Computed values

monoclinic CsBC2F8 (No. 11) by DFT (r2SCAN) → gap slope with pressure 262 meV/GPa, theoretical gap slope with log volume -3.50 eV, theoretical least direct gap slope with log volume -4.04 eV, hydrostatic bulk modulus 13.3 GPa
Mg14ZnCrO16 (Pmmm) by r2SCAN+U → gap slope with pressure -6.3 meV/GPa, theoretical gap slope with log volume 1.05 eV, log moment slope with log volume 0.05, hydrostatic bulk modulus 167 GPa
triclinic Se2S (No. 1) by r2SCAN+rVV10 → gap slope with pressure -184 meV/GPa, theoretical gap slope with log volume 2.01 eV, theoretical least direct gap slope with log volume 1.91 eV, hydrostatic bulk modulus 10.9 GPa
rhombohedral La2ZnCoO6 (No. 148) by r2SCAN+U → gap slope with pressure 13.1 meV/GPa, theoretical gap slope with log volume -2.27 eV, theoretical least direct gap slope with log volume -2.09 eV, log moment slope with log volume 1.66, hydrostatic bulk modulus 173 GPa
delafossite KCeS2 by r2SCAN+rVV10 → gap slope with pressure -100 meV/GPa, theoretical gap slope with log volume 4.25 eV, theoretical least direct gap slope with log volume 4.18 eV, log moment slope with log volume 0.08, hydrostatic bulk modulus 42.4 GPa
Sr3FeNb2O9 (P-1) by r2SCAN+U → gap slope with pressure -32.3 meV/GPa, theoretical gap slope with log volume 4.74 eV, log moment slope with log volume -0.09, hydrostatic bulk modulus 147 GPa
rhombohedral CaNi2(AsO4)2 (No. 148) by r2SCAN+U → gap slope with pressure 29.1 meV/GPa, theoretical gap slope with log volume -2.20 eV, theoretical least direct gap slope with log volume -2.20 eV, log moment slope with log volume 0.00, hydrostatic bulk modulus 75.5 GPa
orthorhombic C12H12DyNaO12 (No. 20) by r2SCAN+rVV10 (remark: 4f levels left out) → gap slope with pressure -104 meV/GPa, theoretical gap slope with log volume 3.85 eV, theoretical least direct gap slope with log volume 3.85 eV, hydrostatic bulk modulus 37.0 GPa